Calculated properties

compound  system  method  remark  result
thermal ALD TiSi2 (substrate: C49-TiSi2(021) with a < c < b, termination: Si, pulse order: TiI4, SiH2Cl2)  doses: 10 Pa for 2 s then 100 Pa for 10 s, with 5 s purges  a mean-field microkinetic model on r2SCAN+rVV10//rev-vdW-DF2 (worse than guessing on published processes)  this model missed its lab check; no growth of TiSi2; that may be false, as this functional puts deposition too far uphill; not yet steady  net growth per cycle (GPC) of Si at 300 °C -0.023 atoms/nm²; net growth per cycle (GPC) of Ti at 300 °C -0.011 atoms/nm²
WSi2 film grown by thermal ALD from sequential W(CH3)6 and SiH3Cl exposures, in that order, on Si-terminated tetragonal-phase WSi2(112)  doses: 10 Pa for 2 s then 100 Pa for 10 s, with 5 s purges  a mean-field microkinetic model on r2SCAN+rVV10//rev-vdW-DF2 (worse than guessing on published processes)  this model missed its lab check; growth from the precursor alone may be false; the model has no sink for the precursor's carbon, so any that stays limits growth; some by-products' volatility is assumed; saturation is unsure, as dense layers rebuild the surface; self-limited growth, off the film's composition, with solid C favoured; the precursor alone deposits more if its residues can form a compound; growth that counts as self-limited may still rise with the dose  net growth per cycle (GPC) of Si at 300 °C 0.18 atoms/nm²; net growth per cycle (GPC) of W at 300 °C 1.9 atoms/nm²; net growth per cycle (GPC) of Si at 400 °C 3.2 atoms/nm²; net growth per cycle (GPC) of W at 400 °C 5.5 atoms/nm²
thermal ALD of TaSi2 on Si-terminated TaSi2(10-12) from Ta((CH3)3CN)(N(CH3)2)3, then Si2Cl6, then H2  doses: 10 Pa for 2 s then 100 Pa for 10 s then 100 Pa for 10 s, with 5 s purges  a mean-field microkinetic model on RPBE//rev-vdW-DF2 (worse than guessing on published processes)  this model missed its lab check; growth from the precursor alone may be false; the model has no sink for the precursor's carbon, so any that stays limits growth; some by-products' volatility is assumed; saturation is unsure, as dense layers rebuild the surface; no growth of TaSi2; that may be false, as this functional puts deposition too far uphill  net growth per cycle (GPC) of Si at 100 °C 0.00 atoms/nm²; net growth per cycle (GPC) of Ta at 100 °C 0.00 atoms/nm²; net growth per cycle (GPC) of Si at 200 °C 0.00 atoms/nm²; net growth per cycle (GPC) of Ta at 200 °C 0.00 atoms/nm²; net growth per cycle (GPC) of Si at 300 °C 0.00 atoms/nm²; net growth per cycle (GPC) of Ta at 300 °C 0.00 atoms/nm²
thermal ALD of TiSi on Si-terminated TiSi(210) (axes b < c < a) from TiCl4, then SiH4, then H2  doses: 10 Pa for 2 s then 100 Pa for 10 s then 100 Pa for 10 s, with 5 s purges  a mean-field microkinetic model on RPBE//rev-vdW-DF2 (worse than guessing on published processes)  this model missed its lab check; some by-products' volatility is assumed; no growth of TiSi; that may be false, as this functional puts deposition too far uphill  net growth per cycle (GPC) of Si at 100 °C 0.00 atoms/nm²; net growth per cycle (GPC) of Ti at 100 °C 0.00 atoms/nm²; net growth per cycle (GPC) of Si at 200 °C 0.00 atoms/nm²; net growth per cycle (GPC) of Ti at 200 °C 0.00 atoms/nm²; net growth per cycle (GPC) of Si at 300 °C 0.00 atoms/nm²; net growth per cycle (GPC) of Ti at 300 °C 0.00 atoms/nm²